gas-phase reaction HfCp2(OiPr)2 → HfCp2H(OiPr) + Me2CO
functional: ωB97M(2)//PBE0-D3(BJ)
remark: not checked against measurements
Δ‡H at 298 K (one step): 209.8 kJ mol⁻¹

gas-phase reaction ZnCl(OiPr) → ZnHCl + Me2CO
functional: PBE0-D3(BJ)
remark: not checked against measurements
Δ‡H at 298 K (one step): 128.5 kJ mol⁻¹
Δ‡S (one step, 298 K, 1 bar): -6 J/(mol K)

gas-phase reaction TaF5 + SiH4 → TaHF4 + SiH3F
functional: CCSD(T)//PBE0-D3(BJ)
remark: not checked against measurements
apparent enthalpy barrier of the single step at 298 K, relative to infinitely separated reactants: 72.9 kJ mol⁻¹

gas-phase reaction CoCp(cod) + H2 → CoH(cod) + CpH, cod: 1,5-cyclooctadiene
functional: r2SCAN-D4//PBE0-D3(BJ)
remark: not checked against measurements; the saddle lies below the separated products; the products need a change of spin; oxidative addition wasn't searched
apparent enthalpy barrier of the single step at 298 K, relative to infinitely separated reactants: 215.1 kJ mol⁻¹

gas-phase reaction Ru(MeCp)(dmpd) + NH3 → Ru(dmpd)(NH2) + MeCpH, dmpd: 2,4-dimethylpentadienyl
functional: PBE0-D3(BJ)
remark: not checked against measurements; the saddle lies below the separated products; the barrier from the reactants' complex may be much higher
apparent enthalpy barrier of the single step at 298 K, relative to infinitely separated reactants: 180.2 kJ mol⁻¹
ΔS‡ (298 K, 1 bar), one step, relative to separated reactants: -163 J/(mol K)

gas-phase reaction Bi(NMe2)3 + H2O → Bi(NMe2)2(OH) + HNMe2
functional: ωB97M-V//PBE0-D3(BJ)
remark: not checked against measurements; the barrier from the reactants' complex may be much higher
apparent enthalpy barrier of the single step at 298 K, relative to infinitely separated reactants: 0.8 kJ mol⁻¹
activation Gibbs energy ΔG‡ at 298 K and 1 bar for a single step, with separated reactants as the zero of energy: 45 kJ mol⁻¹
activation Gibbs energy ΔG‡ at 500 K and 1 bar for a single step, with separated reactants as the zero of energy: 75 kJ mol⁻¹
activation Gibbs energy ΔG‡ at 700 K and 1 bar for a single step, with separated reactants as the zero of energy: 104 kJ mol⁻¹

gas-phase reaction AsH2(nPr) → AsH3 + propene
functional: PBE0-D3(BJ)
remark: not checked against measurements
Δ‡H at 298 K (one step): 252.6 kJ mol⁻¹
Δ‡S (one step, 298 K, 1 bar): 3 J/(mol K)

gas-phase reaction cyclo[C(CH(CH3)2)CH2CH2C(CH3)CHCH] → cyclo[C(C(CH3)2)CH2CHC(CH3)CHCH] + H2
functional: ωB97M(2)//PBE0-D3(BJ)
remark: the same calculation in ωB97M-V missed its lab check on main-group barriers
one-step enthalpy of activation, 298 K: 454.3 kJ mol⁻¹